Task: estimate the r²SCAN+rVV10 on r²SCAN geometries result for the recoil ejection of Hf from the surface of monoclinic HfO<sub>2</sub>(-111) with a hydroxylated surface of 2.3 μ1-OH and 2.3 bridging OH per nm², in which 0.8 OH per nm² were replaced by Br (kick along the outward normal to the Hf atom, which has 6 Hf-O and 1 Hf-Br bonds to the surface and lies 2.12 Å below the highest atom, 1.31 nm² cell at 0 K) (remark: not checked against measurements).
Answer: rigid dissociation energy for loss of neutral Hf (no atoms relaxed) 25.14 eV